Computed values

At the HSE06 level, Nb2Zr4B3C (space group C2) shows a lowest optical phonon at the zone centre (negative if imaginary) of 134.3 cm⁻¹.
According to PBEsol, Hf2AgCu (space group P4mm) has a volume of 18 Å³/atom.
At the rSCAN level, the lanthanum gold zinc silicide LaAuZn2Si (space group Imm2) (at the lattice parameters of LaAuZn2Ge) shows a density of states within about 0.2 eV of the Fermi level of 0.341 states/eV per atom.
According to SevenNet-0 (machine-learned potential), HfZrMoPt (space group P4mm) has an elastic constant C44 of 20.23 GPa, a Poisson's ratio (Hill average) of 0.450, a longitudinal speed of sound in a polycrystal of 4.012 km/s, a transverse speed of sound in a polycrystal of 1.212 km/s and an elastic Debye temperature of 154.8 K.
At the PBEsol level, the lead telluride PbTe2 (space group I4/mcm) shows a density of states within about 0.4 eV of the Fermi level of 0.215 states/eV per atom.
At the vdW-DF-C09 level, intermetallic Pt5Ag (space group P4/mmm) (remark: without LO-TO splitting) shows a highest zone-center phonon frequency of 195 cm-1.
At the PBEsol level, Cu4ZnGe2 (space group P4/mmm) shows a volume of 14 Å³/atom.
According to r2SCAN, the strontium niobium oxide Sr2NbO4 (space group I4/mmm) has a lowest optical phonon at the zone centre (negative if imaginary) of 93.68 cm⁻¹.